Calculated properties

rhombohedral BaO18Ru3Sr5TaTi (R3, No. 146); r2SCAN; heat of formation: -2.58 eV per atom
rhombohedral Hf3In4O12 (R3, No. 146); HSE06; calculated band gap: 4.21 eV
Ru2VO7 (Cc); r2SCAN+rVV10; heat of formation: -1.61 eV per atom
tetragonal NiTiW2 (P42/mmc, No. 131); r2SCAN; heat of formation: 0.03 eV per atom
monoclinic HMo3O6 (P21/c, No. 14); r2SCAN; heat of formation: -1.85 eV per atom
orthorhombic CuMn2 (Immm, No. 71); r2SCAN; theoretical density: 7.17 g cm⁻³; decomposition energy (negative if stable): 90 meV per atom; energy of cohesion: 3.48 eV per atom; electronic DOS g(EF): 0.40 per eV per atom
monoclinic Ba2MgN3Sm (Pc, No. 7); r2SCAN (remark: 4f moments left out); magnetization M: 0.00 μB/atom
Ba6MgF14 (R-3); r2SCAN; incompressibility: 57 GPa
rhombohedral C2Mo2Ta (R-3m, No. 166); r2SCAN; theoretical density: 11.03 g cm⁻³; decomposition energy (negative if stable): 66 meV per atom; energy of cohesion: 7.18 eV per atom; electronic DOS g(EF): 0.44 per eV per atom
triclinic C3CrO6 (P-1, No. 2); r2SCAN+U+rVV10 (remark: the magnetic order is undecided); magnetization M: 0.00 μB/atom
Al2RuO5 (C2/c); r2SCAN; magnetization M: 0.00 μB/atom
orthorhombic InRhSb2 (Cmce, No. 64); r2SCAN+rVV10; theoretical density: 8.47 g cm⁻³; decomposition energy (negative if stable): 118 meV per atom; energy of cohesion: 3.82 eV per atom; electronic DOS g(EF): 0.26 per eV per atom